DFT results

crystal; system; method; remark; result
Cl-terminated Si(111) (one Cl per surface Si atom); etch step (*Si)3SiCl + HF(g) → (*Si)3SiF + HCl(g) (HF replacing Cl), 1.15 nm² slab model; HSE06-D3(BJ)//r2SCAN+rVV10; its k-points omit Γ, so the gap may be too wide; E_LUMO − E_vac of the slab (after the step, any gaseous product desorbed) -4.66 eV
α-cristobalite SiO2(101) with 4.9 single silanols per nm²; reaction O-H* + GeMe4 → O-GeMe3* + CH4 (first ligand exchange), 1.63 nm² cell; HSE06-D3(BJ)//r2SCAN+rVV10; -; E_LUMO of the reacted slab vs. vacuum (any gas-phase product removed) -1.11 eV
otherwise hydrogen-covered (000-1) face of 4H-SiC; "reaction SiH3* + H* → SiH2* + H2(g) (elimination from an adsorbed fragment; the group's H leaves with the other site's H) at two neighbouring top atoms (C-SiH3 and C-H), lateral cell size 0.98 nm²"; r2SCAN+rVV10; its k-points omit Γ, so the gap may be too wide; E_LUMO of the reacted slab vs. vacuum (any gas-phase product removed) -1.33 eV
β-Si3N4(0001) with respective NH2 and NH surface densities of 6.0 and 6.0 nm⁻²; "reaction N-SiH3* + N → N-SiH2* + NH (hydrogen abstraction by a radical; following N-H* + SiH3(NiPr2) → N-SiH3* + HNiPr2; the grafted Si is bonded to one NH of the surface), lateral cell size 1.50 nm²"; HSE06-D3(BJ)//r2SCAN+rVV10; -; E_LUMO of the reacted slab vs. vacuum (any gas-phase product removed) -2.01 eV
H-terminated Ge(111) (one H per surface Ge atom); etch step (*Ge)3GeF + HF(g) + HF(g) → (*Ge)2GeF2 + *GeH + HF(g) (HF breaking the Ge-Ge back bond, with a second HF as the proton's relay), 1.25 nm² slab model; r2SCAN+rVV10; its k-points omit Γ, so the gap may be too wide; E_LUMO − E_vac of the slab (after the step, any gaseous product desorbed) -3.65 eV
Si0.5Ge0.5(100) with coadsorbed OH (on every dimer Si) and H (on every dimer Ge) in an alternating-side pattern along the row; etch step (*Ge)(*GeH)(*Si)Si(OH) + H2O(g) + H2O(g) → (*GeH)(*Si)Si(OH)2 + *GeH + H2O(g) (H2O breaking the Si-Ge back bond, with a second H2O as the proton's relay), target Si bound before the step to O at 1.66 Å, another Si at 2.36 Å and two Ge neighbours at 2.39 and 2.47 Å, 2.39 Å bond severed, in-plane cell area 1.22 nm²; r2SCAN+rVV10; "its k-points omit Γ, so the gap may be too wide; one random arrangement of the alloy"; E_LUMO − E_vac of the slab (after the step, any gaseous product desorbed) -3.12 eV
OH-terminated amorphous InGaZnO4 (6.9 OH nm⁻²); reaction O-H* + InCl3 → O-InCl2* + HCl (first ligand exchange), lateral cell size 1.16 nm²; HSE06-D3(BJ)//r2SCAN+rVV10; one patch of a glass that a learned potential made; E_LUMO of the reacted slab vs. vacuum (any gas-phase product removed) -4.37 eV
AlN(10-10) terminated by Al–NH2 and N–H groups (one per surface Al and N, respectively); "reaction N-AlMe2* + NH2 → N-AlMe(CH2)* + NH3 (hydrogen abstraction by a radical; following N-H* + AlMe3 → N-AlMe2* + CH4; the grafted Al is bonded to one N and one NH2 of the surface), lateral cell size 0.93 nm²"; HSE06-D3(BJ)//r2SCAN+rVV10; -; E_LUMO of the reacted slab vs. vacuum (any gas-phase product removed) -2.21 eV